WVS2Se2 in P3m1 / HSE06+D3(BJ) / largest spin moment on one atom: 1.143 μB
NpOS in P4/nmm / PBEsol+U / largest spin moment on one atom: 2.800 μB
(100) BiO<sub>3</sub>V surface in Pnma, 11.2 Å film / LDA+U / largest spin moment on one atom: 1.857 μB
(11-20) O<sub>6</sub>PbRuTe surface in P312, 10.5 Å film / DFT-r2SCAN / largest spin moment on one atom: 1.478 μB
(11-20) FeINaO<sub>6</sub> surface in P312, 7.5 Å film / DFT-r2SCAN / largest spin moment on one atom: 4.021 μB
CrMgS<sub>4</sub>Sc in Imma / mTASK / largest spin moment on one atom: 3.388 μB
(10-10) CsI<sub>3</sub>V surface in P6<sub>3</sub>/mmc, 13.8 Å film / r²SCAN+D3(BJ)-ATM (remark: not the ground state) / largest spin moment on one atom: 2.783 μB
Mg<sub>5</sub>O<sub>6</sub>V in C2/m / DFT-r2SCAN / largest spin moment on one atom: 2.374 μB
Ag<sub>3</sub>Co<sub>5</sub> in Cmmm / DFT-HSE06 / largest spin moment on one atom: 2.095 μB
(110) Fr<sub>2</sub>Ni<sub>3</sub>S<sub>4</sub> surface in Fmmm, 7.6 Å film / HISS / largest spin moment on one atom: 0.817 μB
RuCs₂Cl₆ in Fm3̄m, #225 / DFT-r2SCAN / largest spin moment on one atom: 1.416 μB
AsBa<sub>8</sub>Mg<sub>4</sub>O<sub>11</sub> in C2 / r²SCAN+D4 (remark: doubtful) / largest spin moment on one atom: 0.174 μB
BaO<sub>8</sub>P<sub>2</sub>Si in C2/m, substitutional molybdenum impurity at the silicon site (Mo<sub>Si</sub>), 1 in 4 / DFT-r2SCAN (remark: doubtful) / largest spin moment on one atom: 1.207 μB
CrS<sub>8</sub>Sb<sub>3</sub> in R-3m / HSE12s / largest spin moment on one atom: 2.912 μB
AuLa<sub>2</sub>MnN in P4/mmm / HISS / largest spin moment on one atom: 3.791 μB
ordered Ga<sub>0.25</sub>Al<sub>0.75</sub>As in Cm, neutral aluminum-on-arsenic antisite defect (Al<sub>As</sub>) (site 1 of 8), 32-atom cell / DFT (LDA) / largest spin moment on one atom: 0.000 μB